Computed values

HfSeS in P-3m1, Bi substituting for Hf (next to 6 Se), 1 in 12
functional: MACE-MPA-0+D3(BJ) (machine-learned potential)
substitution energy: 4.2 eV